Compound & System & Theory & Remark & Result \\
\hline
the aqueous cleavage of the Ga-O bond of Ga(OH)2(H2O)-OZn(OH)(H2O)2 (a cluster model of an oxide of In, Ga, Zn or Sn, such as IGZO or ITO) by H3PO4 & 3 further explicit waters, etchant at 1 mol/L, a path on which the metal first binds the new group & PBE0-D3(BJ)/SMD//B3LYP-D4 & this method missed its lab check; the metal has fewer neighbors than in many solids, so may react far more easily than its film; the metal may hold too few waters; ωB97M-V's barriers on metals are below measured ones; forms with a further bridge, which can be much lower, were left out & Gibbs energy of activation at 25 °C taken as the largest increase from the reactants or any preceding minimum 49.1 kJ mol⁻¹; log10 of the per-bond transition state theory rate in s⁻¹ at 25 °C in 1 M etchant 4.2 \\
Si-N bond breaking by HF$_{2}$⁻(aq) in SiCN modeled as a Si(CH$_{3}$)$_{3}$-NHSiH$_{3}$ cluster & 3 additional explicit water molecules, 1 M etchant, associative mechanism & ωB97M-V/SMD//B3LYP-D4 & this method missed its lab check; ωB97M-V's Si-N barriers are far below those from measured etch rates & Gibbs energy of activation at 25 °C taken as the largest increase from the reactants or any preceding minimum 76.6 kJ mol⁻¹; log10 of the per-bond transition state theory rate in s⁻¹ at 25 °C in 1 M etchant -0.6; per-bond log_10(k$_{TST}$/L mol⁻¹ s⁻¹) at 25 °C in the dilute limit -0.6 \\
hydrolytic Si–N scission mediated by aqueous HF in a SiF$_{3}$-NHSiH$_{3}$ cluster representing silicon nitride & 3 additional explicit water molecules, 1 M etchant, associative mechanism & ωB97M-V/SMD//B3LYP-D4 & this method missed its lab check; another path, with a much lower barrier, may be taken instead; rough, as its top isn't a saddle; ωB97M-V's Si-N barriers are far below those from measured etch rates & Gibbs energy of activation at 25 °C taken as the largest increase from the reactants or any preceding minimum 30.3 kJ mol⁻¹; log10 of the per-bond transition state theory rate in s⁻¹ at 25 °C in 1 M etchant 7.5 \\
the aqueous cleavage of the Si-H bond of Si(OSiH3)2(SiH3)-H (a cluster model of silicon's native oxide) by HF2⁻ & 3 further explicit waters, etchant at 1 mol/L, an alternative to the lowest path found, associative path & ωB97M-V/C-PCM//B3LYP-D4 & this method missed its lab check; rough, as a constrained structure stands in for a saddle & Gibbs energy of activation at 25 °C taken as the largest increase from the reactants or any preceding minimum 104.4 kJ mol⁻¹ \\
Si–Si bond scission by HF$_{2}$⁻ in water for the silicon model cluster SiHF$_{2}$–SiH$_{3}$ & 3 additional explicit H₂O, etchant at 1 mol L⁻¹, alternative pathway (associative) rather than the lowest found & ωB97M-V/SMD//B3LYP-D4 & this method missed its lab check & Gibbs energy of activation at 25 °C taken as the largest increase from the reactants or any preceding minimum 63.4 kJ mol⁻¹ \\
the aqueous oxidation of the Si-H bond of SiH(SiH3)2-H (a cluster model of silicon) by H2O2 with H3O⁺ & 3 further explicit waters, etchant at 1 mol/L, its parts already together, one-step oxidation & r2SCAN-D4/SMD//B3LYP-D4 & this method missed its lab check & Gibbs energy of activation at 25 °C taken as the largest increase from the reactants or any preceding minimum 86.8 kJ mol⁻¹; log10 of the per-bond transition state theory rate in s⁻¹ at 25 °C with 1 M preformed etchant complex -2.4 \\
Si-O bond breaking by HF$_{2}$⁻(aq) in SiO$_{2}$ modeled as a SiF$_{3}$-OSi(OH)F$_{2}$ cluster & 3 additional explicit H₂O, etchant at 1 mol L⁻¹, alternative pathway (associative) rather than the lowest found & LC-ωPBE-D3(BJ)/SMD//B3LYP-D4 & this method missed its lab check; rough, as a constrained structure stands in for a saddle & Gibbs energy of activation at 25 °C taken as the largest increase from the reactants or any preceding minimum 33.2 kJ mol⁻¹ \\
the aqueous cleavage of the Si-H bond of Si(SiH3)(OH)2-H (a cluster model of silicon) by OH⁻ & 3 further explicit waters, etchant at 1 mol/L, associative path & DLPNO-CCSD(T)/CBS//B3LYP-D4 plus ωB97M-V/SMD solvation & this method missed its lab check & Gibbs energy of activation at 25 °C taken as the largest increase from the reactants or any preceding minimum 47.4 kJ mol⁻¹; log10 of the per-bond transition state theory rate in s⁻¹ at 25 °C in 1 M etchant 4.5 \\
the aqueous cleavage of the Si-O bond of Si(CH3)(OH)2-OSiH3 (a cluster model of a low-k organosilicate) by NH2OH (by its O) & 3 further explicit waters, etchant at 1 mol/L, associative path & LC-ωPBE-D3(BJ)/SMD//B3LYP-D4 & this method missed its lab check & Gibbs energy of activation at 25 °C taken as the largest increase from the reactants or any preceding minimum 100.3 kJ mol⁻¹; log10 of the per-bond transition state theory rate in s⁻¹ at 25 °C in 1 M etchant -4.8 \\
aqueous cleavage of the Si-Si bond of SiH3-SiH3 (a cluster model of silicon) by water & direct pathway with no adduct intermediate, in pure water, 3 extra water molecules treated explicitly & ωB97M-V/C-PCM//B3LYP-D4 & this method missed its lab check & Gibbs energy of activation at 25 °C taken as the largest increase from the reactants or any preceding minimum 143.1 kJ mol⁻¹; log10(k$_{Eyring}$/s⁻¹) per bond at 25 °C in pure water -12.3 \\
Si-O bond breaking by HF + H$_{3}$O⁺ (aqueous, SiO_xN_y cluster model Si(NH$_{2}$)$_{2}$(OH)-OSiH$_{3}$) & 3 additional explicit water molecules, 1 M preassociated etchant, associative pathway & LC-ωPBE-D3(BJ)/SMD//B3LYP-D4 & this method missed its lab check; probably overstates the barrier, as another protonated group would leave first & Gibbs energy of activation at 25 °C taken as the largest increase from the reactants or any preceding minimum 41.6 kJ mol⁻¹; log10 of the per-bond transition state theory rate in s⁻¹ at 25 °C with 1 M preformed etchant complex 5.5 \\
the aqueous cleavage of the B-O bond of B(OH)2-OSi(OH)3 (a cluster model of borosilicate glass) by NH3 & 3 further explicit waters, etchant at 1 mol/L, an alternative to the lowest path found, associative path & PBE0-D3(BJ)/SMD//B3LYP-D4 & this method missed its lab check & Gibbs energy of activation at 25 °C taken as the largest increase from the reactants or any preceding minimum 96.3 kJ mol⁻¹ \\
Si–N bond cleavage by aqueous HF$_{2}$⁻ in the silicon nitride cluster model Si(NH$_{2}$)(OH)$_{2}$-NH$_{2}$ & 3 additional explicit H₂O, etchant at 1 mol L⁻¹, alternative pathway (associative) rather than the lowest found & DLPNO-CCSD(T)/CBS//B3LYP-D4 plus ωB97M-V/SMD solvation & this method missed its lab check; ωB97M-V's Si-N barriers are far below those from measured etch rates & Gibbs energy of activation at 25 °C taken as the largest increase from the reactants or any preceding minimum 51.8 kJ mol⁻¹ \\
the aqueous cleavage of the Si-N bond of Si(NHSiH3)3-NH2 (a cluster model of silicon nitride) by NH2O⁻ & 3 further explicit waters, etchant at 1 mol/L, associative path & r2SCAN-D4/SMD//B3LYP-D4 & this method missed its lab check; a lower path may exist; ωB97M-V's Si-N barriers are far below those from measured etch rates & Gibbs energy of activation at 25 °C taken as the largest increase from the reactants or any preceding minimum 63.2 kJ mol⁻¹; log10 of the per-bond transition state theory rate in s⁻¹ at 25 °C in 1 M etchant 1.7 \\
H$_{3}$O⁺-assisted cleavage of the Si–O bond by HF in water for the Si(OH)$_{2}$F-OSi(OH)$_{3}$ cluster model of SiO$_{2}$ & 3 additional explicit water molecules, 1 M preassociated etchant, associative pathway & ωB97M-V/C-PCM//B3LYP-D4 & this method missed its lab check & Gibbs energy of activation at 25 °C taken as the largest increase from the reactants or any preceding minimum 43.6 kJ mol⁻¹; log10 of the per-bond transition state theory rate in s⁻¹ at 25 °C with 1 M preformed etchant complex 5.2 \\
Si-N bond breaking by HF(aq) in SiBN modeled as a Si(NH$_{2}$)$_{3}$-NHBH$_{2}$ cluster & 3 additional explicit water molecules, 1 M etchant, associative mechanism & LC-ωPBE-D3(BJ)/SMD//B3LYP-D4 & this method missed its lab check; probably overstates the barrier, as another protonated group would leave first; ωB97M-V's Si-N barriers are far below those from measured etch rates & Gibbs energy of activation at 25 °C taken as the largest increase from the reactants or any preceding minimum on or off the reaction path 95.9 kJ mol⁻¹; log10 of the per-bond transition state theory rate in s⁻¹ at 25 °C in 1 M etchant -4.0 \\